Calculated properties

Formula  Space group  Case  Functional  Computed VBM–CBM gap [eV]
Sn2Se3Te  Pmn21  sheet, 2 layers  r2SCAN+D3(BJ)-ATM  0.26
AgIn2Te3I  Cm  -  sX-LDA  0.99
(110) ScAg8 surface  I4/mmm  12.2 Å film  HISS  0.00
ordered Sb2S0.5Te2.5  Cm  sheet, 3 layers  HSE06+D3  0.34
MgIn2CuAl3Ge2  Amm2  -  HSE06  0.00
(100) LaRuAsO surface  P4/nmm  6.1 Å film  PBEsol  0.00
NbW4Mo  Amm2  -  r2SCAN+SOC  0.00
PtNi2  -  (001) film, about 11 Å thick, with Co for the outermost Ni  PBEsol  0.00